According to r2SCAN meta-GGA, orthorhombic AlAsTe (Pca2₁) has a splitting of the top two valence bands of 0.00 eV.
At the r2SCAN meta-GGA level, chalcopyrite BeSiP₂ shows a splitting of the top two valence bands of 0.00 eV.
According to r2SCAN meta-GGA, Sr3Sc4O9 (R3) has a splitting of the top two valence bands of 0.03 eV.
According to r2SCAN+rVV10, triclinic C₂₂H₁₂N₂O₂S (P-1) has a splitting of the top two valence bands of 0.13 eV.
According to r2SCAN+rVV10, GaPSe3S (P1) has a splitting of the top two valence bands of 0.54 eV.
At the r2SCAN+rVV10 level, tetragonal Rb2TeI6 (P4/mnc) shows a splitting of the top two valence bands of 0.00 eV.
At the r2SCAN+rVV10 level, tetragonal Sn₈Ba₁₃Si₆As₂₂ (I-42m) shows a splitting of the top two valence bands of 0.00 eV.
At the r2SCAN+rVV10 level, monoclinic H₂SO₄ (P2₁/c) shows a splitting of the top two valence bands of 0.00 eV.